Q: What does r²SCAN give for Au4InLa (F-43m, cubic)?
A: The ΔEf is -0.52 eV atom⁻¹.

Task: estimate the r2SCANh result for PaS4Sc (R-3m, rhombohedral).
Answer: ΔEf -1.86 eV atom⁻¹

Task: estimate the r2SCAN+rVV10 result for Bi2SrTe4 (R-3m, rhombohedral).
Answer: ΔEf -0.73 eV atom⁻¹

Task: estimate the r²SCAN result for IrLa6O12 (R-3, rhombohedral).
Answer: ΔEf -3.15 eV atom⁻¹

Q: What does HSE give for Al10O16Zn (R3m, rhombohedral)?
A: The ΔEf is -3.02 eV atom⁻¹.

Q: What does r²SCAN give for PtScZn (Cmcm, orthorhombic)?
A: The ΔEf is -1.01 eV atom⁻¹.

Q: What does r²SCAN give for InMg16Sr2 (R3m, rhombohedral)?
A: The ΔEf is -0.08 eV atom⁻¹.

Q: What does HSE give for Cs2Cd2S3 (C2/m)?
A: The ΔEf is -0.99 eV atom⁻¹.